Task: estimate the PBEsol on HSE06 geometries result for Ti on the Si site neighboring N at an interstitial site ($\mathrm{Ti_{Si}}$–$\mathrm{N_{i}}$) in 4H-SiC (4H polytype, charge +2, spin 1/2, on the quasi-cubic site of Si, about Cs symmetry, nucleus: C with 3 Si at 1.85 to 1.87 Å and 1 Ti at 1.96 Å, 2.71 Å from the atom with the most spin, mean of 2 alike).
Answer: isotropic ¹³C hyperfine coupling a 10.3 MHz, axial ¹³C hyperfine coupling b (A∥ = a + 2b) 4.06 MHz and net spin on the atom (in its Voronoi cell) 0.036 electrons